Calculated properties

cubic CsO$_4$Cl, biaxially strained by +2.4% in the (001) plane | PW91 | lowest optical phonon at the zone centre (negative if imaginary): 36.46 cm⁻¹
MgZnAsBr (R3m, #160) | MACE-MPA-0 (machine-learned potential) | lowest optical phonon at the zone centre (negative if imaginary): -57.70 cm⁻¹
La$_2$ScAlO$_6$ (P4/mmm, #123) | DFT (PBE) | lowest optical phonon at the zone centre (negative if imaginary): -113.2 cm⁻¹
wurtzite GaN (P6$_3$mc, #186), +1% uniaxial deformation along [11$\bar{2}$0] | vdW-DF-cx | lowest optical phonon at the zone centre (negative if imaginary): 137.8 cm⁻¹
ZrCrN$_2$ (P4/mmm, #123), fixed ZrTiN$_2$ cell | r2SCAN meta-GGA | lowest optical phonon at the zone centre (negative if imaginary): 182.7 cm⁻¹
TiNbNO$_3$ (P2$_1$, #4), fixed ZrNbNO$_3$ cell | DFT (PBEsol) | lowest optical phonon at the zone centre (negative if imaginary): 117.1 cm⁻¹ | mean electronic relative permittivity: 8.668 | long-wavelength refractive index (mean over directions): 2.944
RbKAl$_2$H$_8$ (Cmmm, #65) | DFT (PBEsol) | lowest optical phonon at the zone centre (negative if imaginary): -104.1 cm⁻¹ | mean electronic relative permittivity: 3.985 | long-wavelength refractive index (mean over directions): 1.996
ZrWN$_2$ (P$\bar{3}$m1, #164) | SevenNet-l3i5 (machine-learned potential) | lowest optical phonon at the zone centre (negative if imaginary): 76.33 cm⁻¹
NbP (I4$_1$md, #109), biaxially strained by -3% in the (100) plane | DFT (PBE) | lowest optical phonon at the zone centre (negative if imaginary): 185.0 cm⁻¹
CuPt-ordered GaAlAs$_2$ | GFN1-xTB (tight binding) | lowest optical phonon at the zone centre (negative if imaginary): 44.21 cm⁻¹
MgZnO$_2$ (P3m1, #156), +4.5% [1$\bar{1}$00]/[11$\bar{2}$0] shear strain | MACE-MPA-0 (machine-learned potential) | lowest optical phonon at the zone centre (negative if imaginary): 125.6 cm⁻¹
Sr$_2$Br$_3$I (P$\bar{6}$m2, #187), biaxially strained by +1.5% in the (10$\bar{1}$0) plane | DFT-LDA | lowest optical phonon at the zone centre (negative if imaginary): 13.77 cm⁻¹ | mean electronic relative permittivity: 2.841 | long-wavelength refractive index (mean over directions): 1.686
LiAlH$_4$ (P$\bar{4}$3m, #215), under biaxial strain of +1.5% in the (110) plane, other dimensions fixed | DFT (PBEsol) | lowest optical phonon at the zone centre (negative if imaginary): 235.8 cm⁻¹ | mean electronic relative permittivity: 3.335
Mg$_6$ZnSe$_7$ (R$\bar{3}$m, #166) | SevenNet-0 (machine-learned potential) | lowest optical phonon at the zone centre (negative if imaginary): 30.27 cm⁻¹
IrNiCu$_2$ (Pmm2, #25) | MACE-MPA-0 (machine-learned potential) | lowest optical phonon at the zone centre (negative if imaginary): 95.14 cm⁻¹
Y$_2$PtZn (P4/mmm, #123), biaxially strained by -0.5% in the (001) plane | r2SCAN meta-GGA | lowest optical phonon at the zone centre (negative if imaginary): 87.64 cm⁻¹
OsPb (P2$_1$3, #198) | DFT (PBEsol) | lowest optical phonon at the zone centre (negative if imaginary): 38.57 cm⁻¹
TiMo$_3$ (Cmmm, #65) | SevenNet-l3i5 (machine-learned potential) | lowest optical phonon at the zone centre (negative if imaginary): 84.26 cm⁻¹
wurtzite ZnO | DFT (PBEsol) | lowest optical phonon at the zone centre (negative if imaginary): 94.25 cm⁻¹
InAlSb2 (R3m), +2.25% shear strain between [1-100] and [0001] | r2SCAN meta-GGA | lowest optical phonon at the zone centre (negative if imaginary): 42.29 cm⁻¹
Cu$_3$S$_2$Se (P$\bar{6}$m2, #187) | MACE-MPA-0 (machine-learned potential) | lowest optical phonon at the zone centre (negative if imaginary): -33.93 cm⁻¹
ZnTiNiO$_4$ (Imma, #74) | PET-OMat-S (machine-learned potential) | lowest optical phonon at the zone centre (negative if imaginary): -64.06 cm⁻¹
Pb$_4$CI$_4$ (I4/mmm, #139) | PET-MAD-S 1.6 (machine-learned potential) | lowest optical phonon at the zone centre (negative if imaginary): -204.4 cm⁻¹
Mn3Fe3Ga2 (C2/m) | PET-OMat-S (machine-learned potential) | lowest optical phonon at the zone centre (negative if imaginary): 113.5 cm⁻¹
α-quartz SiO$_2$, biaxially strained by -1% in the (0001) plane | PET-OMAD-S (machine-learned potential) | lowest optical phonon at the zone centre (negative if imaginary): 122.1 cm⁻¹
Mg$_2$Pb (Fm$\bar{3}$m, #225), +3% uniaxial deformation along [001] | PET-OMat-S (machine-learned potential) | lowest optical phonon at the zone centre (negative if imaginary): 155.4 cm⁻¹
HfSnO4 (Cmmm), +1.6% biaxial strain in the (010) plane, other dimensions held | DFT (PBEsol) | lowest optical phonon at the zone centre (negative if imaginary): 112.2 cm⁻¹ | mean electronic relative permittivity: 4.640
CsRe$_2$P$_2$ (I4/mmm, #139) | DFT-LDA | lowest optical phonon at the zone centre (negative if imaginary): 66.99 cm⁻¹
Pt8GeSi3 (P2/m) | DFT (PBEsol) | lowest optical phonon at the zone centre (negative if imaginary): 43.46 cm⁻¹
InGaP$_2$ (P3m1, #156), +5.4% [1$\bar{1}$00]/[11$\bar{2}$0] shear strain | PET-OMat-S (machine-learned potential) | lowest optical phonon at the zone centre (negative if imaginary): 61.21 cm⁻¹
Cd$_2$AsCl (P3m1, #156) | PBEsol+D3(BJ) (remark: doubtful: it relaxed to a cell whose proportions differ from the given one's by over 8%) | lowest optical phonon at the zone centre (negative if imaginary): 23.52 cm⁻¹
CaPbC2O6 (R-3) | DFT (PBEsol) | lowest optical phonon at the zone centre (negative if imaginary): 45.37 cm⁻¹